Simulation summary

MgZn5Se6 (P-62m) | SG4 | formation enthalpy: -0.56 eV atom⁻¹